Simulation summary

* LiBrF6 [R-3m]: r2SCAN hole effective mass (harmonic mean over directions) 3.724 m0
* delafossite PdCoO2 [R-3m]: PBEsol volume 10.1 Å³ per atom